{"formula": "α-cristobalite SiO2(101) slab bearing 4.9 single silanols (≡Si-OH) per square nanometer of surface", "case": "band of the Si-O stretch of OH bonded to Si (mixed with the motion of the slab's own bonds; bend of OH bonded to Si; the lower in wavenumber of 2 such; one mode per cell) at the reacting site after the step O-HfI3* + H2S → O-HfI2(SH)* + HI (earlier: HfI4 binds at O-H and loses I as HI), computational cell 1.6 nm² in area", "xc": "r2SCAN+rVV10", "remark": "not checked against measurements; the product may have lower forms", "IR band intensity per simulation cell (electric field along the surface normal) [km/mol]": 53}